Computed values

[GFN1-xTB (tight binding)] GaP (gallium(III) phosphide) (#186), lattice fixed to that of InP: lowest optical-branch frequency at the BZ center (negative for an imaginary mode) = 76.39 1/cm
[PBEsol] ZnCd₂MgSe₄ (#160): lowest optical-branch frequency at the BZ center (negative for an imaginary mode) = 30.12 1/cm
[LDA] Mo₃S₄Se₂, freestanding sheet, strained -0.5% along both in-plane axes: lowest optical-branch frequency at the BZ center (negative for an imaginary mode) = 115.1 1/cm
[PBEsol] Ga2AlAs3 (Imm2), +4.5% biaxial strain in the (001) plane: lowest optical-branch frequency at the BZ center (negative for an imaginary mode) = 77.53 1/cm